| Crystal | Space group | Case | Functional | Remark | Cell volume per atom [Å3/atom] |
|---|---|---|---|---|---|
| cubic calcium indium chloride CaInCl6 | Fm-3m, #225 | - | r²SCAN | - | 35.5 |
| tetragonal lanthanum manganese germanide LaMnGe | P4/nmm, #129 | uniaxial [001] strain of -2% | r²SCAN | doubtful: it relaxed to a cell whose proportions differ from the given one's by over 8% | 22.9 |
| MgNi5Sn | P4/mmm | - | HSE | - | 13.3 |
| TiCoPtAl | F-43m | - | OFR2 | - | 13.7 |
| cubic GeNSc3 | Pm-3m, #221 | pressurized to 6 GPa | HSE12 | - | 15.6 |
| trigonal C5CrMo2Si2 | P3m1, #156 | - | GGA-PBEsol | - | 11.2 |
| cubic samarium iridium boride SmIr3B | Pm-3m, #221 | (001) in-plane biaxial strain of -1.5% | PET-OMat-S (machine-learned potential) | - | 15.2 |
| orthorhombic Co3Fe3Cu2 intermetallic | Cmmm, #65 | - | HSE | doubtful: the cell isn't fully relaxed | 12.1 |